Within hybrid DFT (HSE06), AlRh2O6 in P4_2/mnm, No. 136 is found to have a computed band gap Eg of 0.00 eV.
Within hybrid DFT (HSE06), C5H5AgClN3O3 in P21212 is found to have a computed band gap Eg of 3.72 eV.
ZnCl2·3H2O in P-1, No. 2 was studied in hybrid DFT (HSE06), where its computed band gap Eg equals 5.94 eV.
Within hybrid DFT (HSE06), CoScF5 in C2/c, No. 15 is found to have a computed band gap Eg of 5.34 eV.
Ba2La2Cu2Fe2O11 in P4mm, No. 99 was studied in hybrid DFT (HSE06), where its computed band gap Eg equals 0.00 eV.
Within hybrid DFT (HSE06), Rb2NbSBr5 in I4mm, No. 107 is found to have a computed band gap Eg of 2.18 eV.
RhVSe4 in Cm was studied in hybrid DFT (HSE06), where its computed band gap Eg equals 0.16 eV.
Within DFT (r2SCAN), CaNb2O(P4O13)(P2O7) in C2/m, No. 12 is found to have a computed band gap Eg of 2.98 eV.
Within hybrid DFT (HSE06), Ag2SbPS4 in Cm, No. 8 is found to have a computed band gap Eg of 1.94 eV.
Within hybrid DFT (HSE06), Rb2TlCl3 in Immm is found to have a computed band gap Eg of 4.91 eV.
Within hybrid DFT (HSE06), Ag2ZnF8 in P2_1/c, No. 14 is found to have a computed band gap Eg of 2.93 eV.
Within hybrid DFT (HSE06), C8H14NO7V in P-1, No. 2 is found to have a computed band gap Eg of 3.46 eV.
Within hybrid DFT (HSE06), Rb2WCl4F2 in C2/m, No. 12 is found to have a computed band gap Eg of 1.78 eV.
Within hybrid DFT (HSE06), Na2Ce2USe6 in C2/m, No. 12 is found to have a computed band gap Eg of 2.42 eV.
FeAgZn4 in P4/mmm, No. 123 was studied in DFT (r2SCAN), where its computed band gap Eg equals 0.00 eV.
Within DFT (r2SCAN), ZrNi2Si3 in I4/mmm, No. 139 is found to have a computed band gap Eg of 0.00 eV.
Within hybrid DFT (HSE06), Rb4Ac3PuO8 in R-3m is found to have a computed band gap Eg of 2.18 eV.
Within DFT (r2SCAN), CaLa3Pd12 in P4/mmm, No. 123 is found to have a computed band gap Eg of 0.00 eV.
Within hybrid DFT (HSE06), C8H6O5Pb in P2_1/c, No. 14 is found to have a computed band gap Eg of 4.16 eV.
Sc8CO3S3 in R-3m, No. 166 was studied in hybrid DFT (HSE06), where its computed band gap Eg equals 0.00 eV.
Tl3Ba2US6 in C2/m was studied in r2SCAN+rVV10, where its computed band gap Eg equals 1.40 eV.
Within hybrid DFT (HSE06), Rb5Hg2F12 in C2/m, No. 12 is found to have a computed band gap Eg of 0.15 eV.
CsCeZn2Br8 in R-3 was studied in r2SCAN+U, where its computed band gap Eg equals 2.13 eV.
SbOF3 in Cmcm, No. 63 was studied in hybrid DFT (HSE06), where its computed band gap Eg equals 3.63 eV.